DFT results

| compound | case | method | remark | result |
|---|---|---|---|---|
| antipolar Pbca Hf$_{0.5}$Zr$_{0.5}$O$_2$ (011) slab in vacuum (8 cation layers) | 10.0 x 5.2 x 5.1 Å reference cell for hkl, interleaved Hf and Zr planes, top and bottom surfaces each with 6 H$_2$O adsorbed per 73 Å² cell | r2SCAN+rVV10 | not checked against measurements; some molecules are loosely bound and turn easily; sensitive to the arrangement of H | mean cation–O bond length for 3-coordinate O on the higher-vacuum-level side 2.13 Å; ⟨q$_{Bader}$⟩ of O bound to 3 cations at the higher-E$_{vac}$ surface -1.32 e; mean bond distance of OH attached to 1 cation on the side with the higher vacuum level 2.08 Å; average net Bader charge of OH with 1 cation neighbor at the higher-vacuum-level surface -0.69 e; average bond length d of OH with 2 cation neighbors on the higher-vacuum-level side 2.17 Å; average Bader charge q(OH) at sites with 2 nearest-neighbour cations on the face of higher vacuum level -0.70 e |
| free-standing La$_2$O$_3$ (0001) thin film of 8 cation layers (hexagonal, P-3m1) | clean slab, indexed to a 3.9 × 3.9 × 6.1 Å bulk cell | r2SCAN+rVV10 | not checked against measurements | ⟨d$_M$–O⟩ for surface μ_3-O 2.35 Å; average Bader charge on surface O atoms bonded to 3 cations -1.37 e |
| (100)-oriented freestanding β-Ga$_2$O$_3$ (C2/m) film 6 cation layers thick | 5 H$_2$O adsorbed per side per 35 Å², (2×1) surface unit cell, indices of the 12.2 × 3.0 × 5.8 Å bulk cell | r2SCAN+rVV10 | not checked against measurements; some molecules are loosely bound and turn easily; sensitive to the arrangement of H | mean cation–O bond length for 3-coordinate O on the higher-vacuum-level side 1.93 Å; ⟨q$_{Bader}$⟩ of O bound to 3 cations at the higher-E$_{vac}$ surface -1.30 e; mean bond distance of OH attached to 1 cation on the side with the higher vacuum level 1.93 Å; average net Bader charge of OH with 1 cation neighbor at the higher-vacuum-level surface -0.67 e; average bond length d of OH with 3 cation neighbors on the higher-vacuum-level side 2.12 Å; average Bader charge q(OH) at sites with 3 nearest-neighbour cations on the face of higher vacuum level -0.66 e |